{"compound": "CF2 on the bare GaAs(110) surface", "system": "undissociated, 0.74 molecules/nm²", "method": "r²SCAN+rVV10", "remark": "a bond of the surface opens", "shortest C_ads–As_surf bond distance [Å]": 2.05, "shortest C_ads–Ga_surf bond distance [Å]": 1.98, "maximum adsorption-induced C–F bond length change [Å]": 0.078}